Task: estimate the HSE06-D3(BJ) result for the band of the O-H stretch of OH bonded to Si (one mode per cell) at the reacting site after the step O-HfCl3* + H2 → O-HfHCl2* + HCl (earlier: HfCl4 binds at O-H and loses Cl as HCl) on α-cristobalite SiO$_{2}$(101) with a single-silanol density of 4.9 nm⁻² (simulation cell of 1.6 nm²) (remark: such values missed their lab check in r2SCAN+rVV10; the product may have lower forms).
Answer: harmonic normal-mode frequency 3862 cm-1